Calculated properties

L12 NbZn3 | r2SCAN | ρ 8.085 g cm⁻³ | average nearest-neighbor distance 2.758 angstrom | a 3.901 angstrom | mean bond length between the Zn site and its 12 nearest neighbours 2.758 angstrom [lab value: a = 3.932 Å (Cu3Au type)]
ZrSnO4 (space group I-4m2), +1.6% biaxial strain in the (001) plane | r2SCAN | volume per atom 14.3 Å³ per atom